Calculated properties

Task: estimate the HSE06 result for Ag2HgGeS3Te (Cm).
Answer: average electron effective mass 0.13 mₑ

Task: estimate the LDA result for SrZnAsF (P4/nmm).
Answer: volume 17.9 Å³/atom

Task: estimate the PBEsol result for K6OPo2 (P-3m1).
Answer: formation energy per atom -0.96 eV per atom

Task: estimate the r2SCAN result for TlInRuH6 (P312) (remark: without LO-TO splitting).
Answer: maximum zone-center phonon frequency (no LO-TO splitting) 1862 cm^-1

Q: What does LAK give for HfZr4Zn (P4/mmm) (remark: doubtful: it includes the strain energy of another functional's geometry)?
A: The formation energy per atom is -0.03 eV per atom.

Q: What does MS2 give for RuRh3 (P4/mmm) (remark: doubtful: it includes the strain energy of another functional's geometry)?
A: The formation energy per atom is 0.02 eV per atom.

Task: estimate the rVV10 result for VPb2Cl6 (C2/m).
Answer: volume 26.0 Å³/atom

Task: estimate the HSE06 result for La2GaNiB2N2 (P-4m2).
Answer: minimum optical phonon frequency ω_min at the Γ point (imaginary modes negative) 107.2 cm^-1

Q: What does r2SCAN give for MgZn2Se3 (Cmc21)?
A: The direction-averaged optical dielectric constant is 5.495 and the n_avg (long-wavelength limit, mean over directions) is 2.344.

Q: What does r2SCAN give for AuLi (I41/amd)?
A: The volume is 15.5 Å³/atom.

Q: What does HSE06 give for ordered Ga0.75Al0.25P0.25As0.75 (R3m) ((11-20)-plane biaxial strain: +2.4%)?
A: The (11-20) out-of-plane strain is -1.134 %.

Task: estimate the rVV10 result for In2Ga2STe3 (P3m1).
Answer: compression modulus 27 GPa